DFT results

BCl2_ads on ruthenium (0001)
functional: RPBE//rev-vdW-DF2
remark: the same calculation in rev-vdW-DF2 missed its lab check; some starts fell apart, so it may be short-lived
formation energy (gas-phase references: HCl, BH3, H2): -2.14 eV